First-principles data

A Hf atom (in Cl3Hf; bonded to 3 Cl, and to 3 O of the surface) of the adsorbed product of the step O-H* + HfCl4 → O-HfCl3* + HCl on hydroxylated (-111) surface of monoclinic HfO<sub>2</sub> with 2.3 terminal and 2.3 bridging OH groups per nm² (adsorption density 0.76 nm⁻²) was studied in HSE06 ΔSCF on r²SCAN+rVV10 geometries (remark: its lab check passed, but had no case like this; the product may have lower forms; less sure for a transition metal in a compound), where its core-level Hf 4f7/2 binding-energy shift (relative to the substrate's own line) equals 0.68 eV.